DFT results

RPBE//rev-vdW-DF2 run on Rh(CH2CHCHCH2)* → Rh(CH2CHCCH2)* + H* on Rh(211) (remark: this method puts whole depositions too far uphill) finished: reaction energy (each species adsorbed separately) = 0.25 eV